Relaxed structures from a DFT study of interstitial Mg in HfZrO4 (P21)

They can include metastable forms and reference structures, such as a clean host or a free molecule. Learned potentials proposed many of the starting structures, and made any amorphous part.

A periodic cell (Hf16MgO64Zr16, charge +2), relaxed in r2SCAN with forces of up to 0.18 eV/Å left:
97
Lattice="-0.0046 0 10.5321 10.0993 0 5.2652 -0.0023 10.1551 5.266" pbc="T T T"
O 2.196 0.811 2.047
Zr 1.13 2.623 2.489
Zr 3.909 0.025 2.83
O 2.865 3.289 3.358
O 0.089 6.367 3.834
O 0.182 1.27 3.862
O 5.24 1.297 3.865
O 0.173 3.844 4.029
O 2.878 0.737 4.602
O 7.888 0.764 4.567
Hf 3.837 2.534 5.094
Hf 6.236 0.019 5.433
Hf 1.133 5.131 5.388
O 2.188 3.366 5.926
O 7.243 3.299 5.951
O 2.24 8.372 6.086
O 4.801 6.369 6.425
O 4.891 1.303 6.454
O 9.841 1.298 6.523
O 4.857 3.821 6.646
O 2.285 0.831 7.143
O 2.146 5.773 7.118
O 7.196 5.845 7.114
O 7.175 0.713 7.217
Zr 1.134 2.646 7.66
Zr 6.244 2.582 7.717
Zr 6.207 7.628 7.736
Zr 1.222 7.539 7.841
Zr 4.056 0.063 8.011
Zr 3.844 5.072 8.039
Zr 8.852 5.101 8.037
Zr 8.857 0.013 8.15
O 2.845 3.262 8.601
O 7.927 3.28 8.6
O 7.921 8.327 8.635
O 2.87 8.395 8.644
O 0.141 1.284 9.013
O 0.099 6.301 9.092
O 5.199 6.344 9.09
O 5.224 1.308 9.154
O 0.156 3.8 9.262
O 5.192 3.812 9.309
O 5.263 8.895 9.33
O 0.088 8.852 9.545
O 2.766 5.875 9.733
O 2.727 0.668 9.815
O 7.838 5.843 9.795
O 7.858 0.791 9.851
Hf 3.799 2.528 10.349
Hf 3.871 7.619 10.339
Hf 8.919 2.553 10.356
Hf 8.898 7.623 10.396
Hf 1.127 5.047 10.612
Hf 6.195 0.036 10.712
Hf 6.184 5.071 10.653
Hf 1.188 10.124 10.703
O 2.115 3.226 11.188
O 7.226 3.305 11.218
O 2.23 8.289 11.231
O 7.273 8.405 11.268
O 4.797 1.276 11.72
O 9.923 1.287 11.681
O 4.815 6.345 11.711
O 9.888 6.369 11.712
O 4.812 3.805 11.893
O 9.868 3.849 11.865
O 4.885 8.894 11.923
O 9.987 8.884 12.201
O 2.18 5.623 12.333
O 7.142 0.772 12.442
O 7.158 5.797 12.415
O 0.19 9.052 12.363
Zr 6.191 2.58 12.971
Zr 1.331 7.326 13.007
Zr 6.218 7.607 12.98
Zr 3.899 5.055 13.314
Zr 8.848 5.067 13.268
Mg 1.386 9.974 13.736
O 2.8 8.502 13.845
O 7.898 3.256 13.862
O 7.868 8.324 13.909
O 5.176 6.367 14.394
O 5.202 3.828 14.575
O 5.225 8.91 14.591
O 2.676 6.037 14.901
O 0.135 8.98 14.905
O 7.819 5.81 15.037
Hf 8.909 2.54 15.598
Hf 8.81 7.522 15.602
Hf 3.841 7.674 15.618
Hf 6.162 5.076 15.951
Hf 1.159 10.135 16.342
O 7.357 8.49 16.59
O 9.928 6.401 16.961
O 9.864 3.854 17.148
O 4.89 8.896 17.197
Zr 8.749 10.139 18.591
